{"compound": "AbA CaC AbA BcB stacking configuration of 4-layer WS₂", "system": "stacking written from the bottom layer up, anion sites capitalized", "method": "rev-vdW-DF2", "remark": "not checked against measurements", "in-plane lattice constant held at the single-layer value [Å]": 3.170, "interlayer adhesion energy per interface [meV/Å^2]": 22.50, "potential step (top vacuum minus bottom vacuum) [mV]": -61.2, "vertical electric polarisation P_2D (upwards taken as positive) [pC/m]": -0.542}
{"compound": "7L WSe₂ (AbA BcB CaC AbA BcB CaC AbA)", "system": "stacking written from the bottom layer up, anion sites capitalized", "method": "LDA", "remark": "not checked against measurements", "in-plane lattice constant held at the single-layer value [Å]": 3.252, "potential step (top vacuum minus bottom vacuum) [mV]": -395.6, "vertical electric polarisation P_2D (upwards taken as positive) [pC/m]": -3.503}
{"compound": "5-layer stack of MoS2 in AbA BcB CaC BcB AbA stacking", "system": "stacking written from the bottom layer up, anion sites capitalized", "method": "r2SCAN+rVV10", "in-plane lattice constant held at the single-layer value [Å]": 3.171, "potential step (top vacuum minus bottom vacuum) [mV]": 0.0, "vertical electric polarisation P_2D (upwards taken as positive) [pC/m]": 0.000}
{"compound": "5-layer stack of BN in Ab Bc Ca Bc Ab stacking", "system": "stacking written from the bottom layer up, anion sites capitalized", "method": "rev-vdW-DF2", "remark": "not checked against measurements", "in-plane lattice constant held at the single-layer value [Å]": 2.509, "interlayer adhesion energy per interface [meV/Å^2]": 21.30, "potential step (top vacuum minus bottom vacuum) [mV]": 0.0, "vertical electric polarisation P_2D (upwards taken as positive) [pC/m]": 0.000}